{"compound": "AgCuGa", "space_group": "#187", "system": "neutral B_{i}, 36-atom cell", "method": "HSE06", "density of states within about 0.4 eV of the Fermi energy [states/eV per atom]": 0.236}
{"compound": "CGe2Si2Sn", "space_group": "#8", "method": "r2SCAN", "density of states within about 0.4 eV of the Fermi energy [states/eV per atom]": 0.147}
{"compound": "Ga2Mg6Sr", "space_group": "#123", "system": "neutral V_{Sr}, 36-atom cell", "method": "PBEsol", "density of states within about 0.4 eV of the Fermi energy [states/eV per atom]": 0.436}
{"compound": "AgGaPt2", "space_group": "#123", "method": "PBEsol", "density of states within about 0.4 eV of the Fermi energy [states/eV per atom]": 0.255}
{"compound": "VNi2Al", "space_group": "P4/mmm", "system": "neutral V-on-Ni antisite, 32-atom cell", "method": "HSE06", "density of states within about 0.4 eV of the Fermi energy [states/eV per atom]": 0.590}
{"compound": "Ti3PtSi4", "space_group": "Pm", "system": "neutral Ti vacancy (site 1 of 3), 32-atom cell", "method": "v2-sregTM", "density of states within about 0.4 eV of the Fermi energy [states/eV per atom]": 0.552}
{"compound": "α-P2W", "system": "Cl_{P} (6-fold site), 1 in 24", "method": "PBEsol", "density of states within about 0.4 eV of the Fermi energy [states/eV per atom]": 0.367}
{"compound": "Ba2NaO9Ta3", "space_group": "#164", "system": "neutral Ba_{i}, 30-atom cell", "method": "TASK", "density of states within about 0.4 eV of the Fermi energy [states/eV per atom]": 0.201}
{"compound": "La2MnPt3Si4", "space_group": "#115", "method": "N12", "density of states within about 0.4 eV of the Fermi energy [states/eV per atom]": 0.594, "spin polarization near the Fermi level [%]": -1.31, "maximum site-projected spin moment [μ_B]": 2.784}
{"compound": "Al9MoTiW", "space_group": "#42", "system": "Si_{Al} (next to 8 Al, 1 Mo, 1 Ti and 2 W), 1 in 27", "method": "r²SCAN+SOC", "density of states within about 0.4 eV of the Fermi energy [states/eV per atom]": 0.350}
{"compound": "Au3In3Sn", "space_group": "R-3", "system": "Si substituting for Sn, 1 in 4", "method": "BEEF-vdW", "density of states within about 0.4 eV of the Fermi energy [states/eV per atom]": 0.389}
{"compound": "rhombohedral CNi3", "system": "Ta_{Ni}, 4.17% Ta", "method": "HSE06", "density of states within about 0.4 eV of the Fermi energy [states/eV per atom]": 0.326}